Calculated properties

Within HSEsol, a Ce$_{2}$Pd$_{2}$Pb(100) slab in P4/mbm (3.9 Å film) is found to have a density of states within about 0.2 eV of the Fermi level of 1.183 states/eV per atom.

The (110) surface of CaScHf2N4 in Imma (4.6 Å film) was studied in DFT-HSE06, where its density of states within about 0.2 eV of the Fermi level equals 0.270 states/eV per atom.

a SrScSb(100) slab in P4/nmm (6.8 Å film) was studied in DFT-r2SCAN, where its density of states within about 0.2 eV of the Fermi level equals 0.811 states/eV per atom.

Within DFT-HSE06, a ZrV$_{3}$C$_{4}$(11-20) slab in R-3m (7.5 Å film) is found to have a density of states within about 0.2 eV of the Fermi level of 0.324 states/eV per atom.

Within HISS, a (110) film of HfZr2Ag (about 9 Å thick, with Nb for the outermost Zr) is found to have a density of states within about 0.2 eV of the Fermi level of 0.901 states/eV per atom.

Within DFT-r2SCAN, a (110) thin film of Ru$_{2}$CoCuAl$_{4}$ (about 8 Å thick) is found to have a density of states within about 0.2 eV of the Fermi level of 0.445 states/eV per atom, a spin polarisation near the Fermi level of -7.43 % and a largest spin moment on one atom of 1.302 μB.

Hf$_{5}$CoZn$_{4}$ in P4/mmm was studied in DFT-HSE06, where its density of states within about 0.2 eV of the Fermi level equals 0.311 states/eV per atom.

a ScNbC$_{2}$(11-20) slab in P6$_{3}$/mmc (4.8 Å film) was studied in BLYP, where its density of states within about 0.2 eV of the Fermi level equals 0.530 states/eV per atom.